First-principles data

When Sr3Ag4Ge2 (C2/m) is calculated with r2SCAN, the R(450 nm) is 52 %, the R(550 nm) is 62 %, the R(633 nm) is 64 % and the R(650 nm) is 63 %.